Computed values

P3S4Sc8 [No. 12], V_Sc^0 center (next to 1 P and 4 S), 30-atom host supercell by r2SCAN -> average outward movement of the atoms coordinating the defect site 0.018 Å, greatest distance moved by any host atom 0.083 Å
CoIrSiTi [No. 216], (110) slab, film thickness 8.3 Å by HSE06 (remark: not the ground state) -> magnetic moment per atom 0.29 Bohr magnetons per atom